DFT results

| formula | symmetry | case | functional | remark | result |
|---|---|---|---|---|---|
| amorphous In-Ga mixed oxide with a molar In-to-Ga ratio of 1:5 | - | O atom (bonded to 2 In and 1 Ga; 3.14 Å from the defect) at an O vacancy (charge 0; the missing O was bonded to 1 In and 2 Ga; nearest metals In at 1.8 Å, Ga at 1.8 Å, Ga at 3.0 Å, Ga at 3.1 Å and Ga at 3.5 Å) | LAK on r²SCAN geometries | such values missed their lab check; a learned potential made the glass | nuclear quadrupole coupling constant C_Q of ¹⁷O -3.71 MHz |
| the aqueous cleavage of the Ta-O bond of TaO(OH)2-OTaO(OH)2 (a cluster model of Ta2O5) by H2PO4⁻ | - | 3 further explicit waters, etchant at 1 mol/L, a path on which the metal first binds the new group | ωB97M-V/C-PCM//B3LYP-D4 | this method missed its lab check; the metal has fewer neighbors than in many solids, so may react far more easily than its film; the metal may hold too few waters; ωB97M-V's barriers on metals are below measured ones; forms with a further bridge, which can be much lower, were left out | largest free energy barrier at 25 °C measured from the reactants or any preceding on- or off-pathway minimum 77.0 kJ mol⁻¹; log10 of the Eyring rate constant per bond (s⁻¹) at 25 °C and 1 M etchant -0.7 |
| monoclinic hafnium oxide | - | vacancy–H complex (V_Hf–H_i), total magnetization (μB): 0 for q = -1, 1 for q = -2, metastable minimum for q = -2 | DD-r²SCAN | one charge is never the lowest (negative U); the carrier changes its orbital on the way; one vibration describes it poorly; the host also self-traps holes; from an extrapolated curve; such barriers missed their lab check, and real ones can be far lower | ΔE_b for h⁺ capture (Marcus), initial charge state -2 0.15 eV |
| Aurivillius-phase strontium bismuth tantalate | #36 | Ca on the Bi site (Ca_Bi), Δμ_i = 0 for all elements, relative to the elemental phases | hybrid DFT (HSE06) | not checked against measurements | formation energy ΔE_f with the Fermi level at the center of the bandgap -3.53 eV; energetically most favorable charge state, Fermi level halfway between VBM and CBM -1 e; E_form at the VBM (q = +1) -3.56 eV; E_form at the VBM (q = -1) -1.65 eV |
| titanium diboride (TiB2) | #191 | interstitial N diffusion | DFT (r2SCAN) | not checked against measurements; one hop wasn't confirmed by a DFT saddle, so a barrier may be higher; reaching this path from the most stable site may cost more | migration energy E_m within the (001) plane excluding ZPE 0.40 eV; zero-point-corrected activation energy for migration in the (001) plane 0.36 eV |
| isolated S adatom on the bare InP(110) surface | - | - | transition-state theory on HSE06//r²SCAN+rVV10 with r²SCAN+rVV10's prefactor | the same calculation in r2SCAN+rVV10 missed its lab check on barriers; probably depends on the cell's size | adatom hop rate per path along the second-easiest diffusion direction at 25 °C 2.5e-06 s⁻¹; adatom hop rate per path along the second-easiest diffusion direction at 100 °C 0.011 s⁻¹; adatom hop rate per path along the second-easiest diffusion direction at 250 °C 170 s⁻¹; adatom hop rate per path along the second-easiest diffusion direction at 400 °C 35000 s⁻¹ |
| rhombohedral barium titanate | - | Ru on the Ba site (Ru_Ba) | hybrid DFT (HSE06) | a further charge may be stable; the carriers may be the host's own; a charge may not be stable | lowest stable net charge -3 e |
| CdTe | F-43m | in biaxial tension in (111), equal strains in the plane, free along its normal | DFT (r2SCAN) | past the first instability in r2SCAN | effective elastic constant of the slowest sound wave at a biaxial strain of 16% -6.6 GPa |
| SiO2 on Si0.5Ge0.5(001) pseudomorphic to Si | - | O atom (bonded to 2 Si at 1.63 to 1.64 Å with an angle of 132°; 2.5 Å from the defect's centre; 2.8 Å into the amorphous SiO2 from the interface) at an O vacancy (charge 0; 2.7 Å into the amorphous SiO2 from the interface) in a stack | HSE06 ΔSCF | atoms' shifts narrowly missed their lab check; one small model of the interface; the alloy is an ordered stand-in | defect-induced shift in the O 1s binding energy of the same atom -0.31 eV |
| perovskite CaTiO3 with 1 In for Ti and 1 Ta for Ti in 8 formula units | - | lowest arrangement found, stress-free, space group P1, pseudocubic axes a ≤ b ≤ c | PBEsol on r²SCAN+rVV10 geometries | this method missed its lab check | ε_∞,aa 5.65; optical dielectric constant along the b axis 5.63; clamped-ion dielectric constant in the c direction 5.58 |
| amorphous indium gallium zinc oxide with an atomic ratio of In:Ga:Zn = 10:1:1 | - | In atom (bonded to 4 O; to 5 O without the defect; 2.18 Å from the defect) at an O vacancy (charge 0; the missing O was bonded to 3 In and 1 Ga; nearest metals Ga at 1.5 Å, In at 2.2 Å, In at 2.2 Å, In at 2.8 Å and In at 3.6 Å) | HSE06 on r²SCAN geometries | such values missed their lab check, which had only other elements; a learned potential made the glass; the structure isn't a minimum in HSE06; includes a lasting rearrangement of the glass | ¹¹⁵In NMR quadrupolar coupling parameter C_Q 217 MHz |
| Al diffusion along the coincidence interface of Cu(111) with Ta-terminated trigonal Ta2N(0001) | - | 13:9 surface unit cells, twist angle 13.9°, in-plane strain in Ta2N of -1.2% and -1.2% | RPBE | the same calculation in r2SCAN missed its lab check; an idealized interface | E_a along [-101], with any defect formation energy included 1.40 eV; E_a along [1-21], with any defect formation energy included 1.40 eV; activation energy in the easiest direction minus the bulk value -0.24 eV; minimum Q_gb plus segregation energy, relative to lattice diffusion -0.49 eV |